Calculated properties

Al6Fe5Mn (Cmmm) / DFT-PBEsol (remark: without LO-TO splitting) / highest Γ-point phonon frequency 392 cm^-1
Ga4AlN2P3 (R3m), Pb substituting for Ga (site 3 of 4), 1 in 12 / DFT (LDA) (remark: doubtful: it includes the strain energy of another functional's geometry) / energy of substitution 1.03 eV
La2Hf2O5Se2 (I4/mmm), (101) surface, 8.0 Å film / DFT-HSE06 / VBM depth below vacuum 4.53 eV
Na2MnTiS4 (P2/m), Ag substituting for Mn, 1 in 4 / DFT-r2SCAN / a-axis length 6.486 angstrom / lattice parameter b 3.602 angstrom / length of lattice vector c 6.853 angstrom / mean dopant–neighbour distance over the 6 closest atoms 2.631 angstrom / relative variation of the volume per atom 1.018 %
LaNi4Sn2Y (P-6m2) / DFT-PBEsol / lowest optical phonon frequency at Γ (imaginary shown as negative) 76.97 cm^-1
S4Se4SnW3 (Pm) / r²SCAN+rVV10 / DOS within ~0.4 eV of EF 0.207 states/eV per atom
(001) InKS surface (Cmcm), 12.0 Å thick film / DFT-PBEsol / γ_surf 0.22 J m-2
(001) Ga6Ti5V surface (Immm), 11.7 Å thick film / DFT-HSE06 / theoretical band-gap energy 0.00 eV
Mn2AlGa5 (C222) / DFT-PBEsol / net magnetic moment μ 0.47 μB per atom
BiC2V5Zr6 (R3m), intermediate pair configuration / optB88-vdW (remark: doubtful: the cells may differ in a second way, such as a distortion that only some of them made, so their differences needn't come from the stated change) / DOS within ~0.4 eV of EF 1.112 states/eV per atom
CoNiCu2 (P3m1), neutral Co vacancy, 36-atom cell / DFT-r2SCAN / average displacement of first-nearest-neighbor atoms away from the defect site -0.028 angstrom / largest displacement magnitude among host-lattice atoms 0.044 angstrom
InMn3Pd4 (I4/mmm), Cd replacing In (CdIn), substituted fraction x = 1/4 / DFT-r2SCAN / energy of substitution 0.35 eV
(0001) AgAu6Sn8 surface (R-3), 12.5 Å thick film / DFT-PBEsol / work function Φ 4.20 eV
(11-20) CaCuSb surface (P63/mmc), 8.8 Å thick film / HSE03+SOC / theoretical direct gap Eg,dir 1.277 eV
Al2InTi3 (P4/mmm), Mo replacing Ti (MoTi) (next to 8 Al and 4 Ti), substituted fraction x = 1/12 / r²SCAN+SOC / DOS within ~0.4 eV of EF 0.716 states/eV per atom
GaPtSc (P-62m) / SCAN (remark: doubtful: it includes the strain energy of another functional's geometry) / formation energy from the elements -1.30 eV atom⁻¹
Ni2PdPt (R-3m) / DFT-r2SCAN / a-axis length 2.666 angstrom / length of lattice vector c 51.35 angstrom / theoretical density 13.20 g/cm^3 / average nearest-neighbor distance 2.540 angstrom / shortest interatomic contact 2.455 angstrom
(0001) Ca2Mg4Zn surface (R-3m), 7.4 Å thick film / PBEsol+D3(BJ) (remark: doubtful) / work function Φ 3.64 eV
Mg3STe2 (Imm2) / PET-OMat-S+D3(BJ) (machine-learned potential) / average volume per atom 28.9 Å3/atom
(110) MgTiZn2 surface (Fm-3m), 6.7 Å thick film / DFT-r2SCAN / average nearest-neighbor distance 2.699 angstrom / slab thickness d between the centres of the outermost atoms 4.986 angstrom / shortest interatomic contact 2.646 angstrom
Fe3Hf2Pt (P63/mmc), Ni replacing Fe (NiFe), substituted fraction x = 1/18 / DFT-PBEsol (remark: doubtful) / DOS within ~0.4 eV of EF 0.975 states/eV per atom / electron spin polarization in an energy window around EF 1.84 % / net spin magnetic moment per cell 1.392 Bohr magnetons / max. atomic spin moment ms 1.630 Bohr magnetons
S3Ta4Te5 (Pm) / rev-vdW-DF2 / average volume per atom 24.0 Å3/atom
GaInSSe (P2/m) / HISS (remark: doubtful) / conduction-band effective mass 0.34 mₑ
SrSnS2 (P21/m), (100) surface, 8.4 Å film / optB86b-vdW / electron affinity (EA) 3.27 eV
Si6C5Ge (Pm), neutral Si vacancy (site 1 of 6), 24-atom cell / DFT-r2SCAN (remark: doubtful: the average over energy may be far from the value at the Fermi level itself, and can even change the other way) / DOS within ~0.4 eV of EF 0.051 states/eV per atom
ScAuSn (P63mc), (10-10) surface, 11.8 Å film / CHGNet 0.3.0 (machine-learned potential) / γ_surf 0.49 J m-2
HfNbSn (I4/mmm) / r²SCAN+SOC (remark: doubtful: it includes the strain energy of another functional's geometry) / formation energy from the elements -0.36 eV atom⁻¹
SrSc2O4 (Fd-3m), neutral O vacancy, 56-atom cell, from the pure elements / DFT-PBEsol / defect formation enthalpy ΔHf 6.24 eV
RbCrVCl6 (P312), (11-20) surface, 6.2 Å film / HSE12s / electron affinity (EA) 4.45 eV
Br4Cs5H (I4/mmm) / r²SCAN+D3(BJ)+SOC (remark: doubtful: it includes the strain energy of another functional's geometry) / formation energy from the elements -1.78 eV atom⁻¹
AlGeLaPb (P3m1) / DFT-HSE06 / formation energy from the elements -0.39 eV atom⁻¹
(110) Pt3Sb2 surface (Ibam), 16.7 Å thick film / DFT-PBEsol / γ_surf 1.52 J m-2